Calculated properties

Pd2Al3 (P-3m1) / r2SCAN (remark: not checked against measurements) / Schottky defect formation energy per formula unit, non-interacting defects: 8.07 eV / exchange antisite (A_B + B_A) formation energy, defects far apart: 3.02 eV / E_FP(Pd) for a non-interacting vacancy and interstitial: 1.67 eV / E_FP(Al) for a non-interacting vacancy and interstitial: 2.60 eV
purple plague (No. 225) / RPBE (remark: not checked against measurements) / Schottky defect formation energy per formula unit, non-interacting defects: 4.24 eV / exchange antisite (A_B + B_A) formation energy, defects far apart: 2.33 eV / E_FP(Au) for a non-interacting vacancy and interstitial: 3.14 eV / E_FP(Al) for a non-interacting vacancy and interstitial: 2.61 eV
Al3Lu (No. 221) / PBEsol (remark: not checked against measurements) / Schottky defect formation energy per formula unit, non-interacting defects: 5.45 eV / exchange antisite (A_B + B_A) formation energy, defects far apart: 3.66 eV / E_FP(Al) for a non-interacting vacancy and interstitial: 3.49 eV / E_FP(Lu) for a non-interacting vacancy and interstitial: 5.16 eV
zirconium monosilicide (No. 63) / r2SCAN (remark: not checked against measurements) / Schottky defect formation energy per formula unit, non-interacting defects: 4.55 eV / exchange antisite (A_B + B_A) formation energy, defects far apart: 8.48 eV / E_FP(Zr) for a non-interacting vacancy and interstitial: 11.46 eV / E_FP(Si) for a non-interacting vacancy and interstitial: 6.95 eV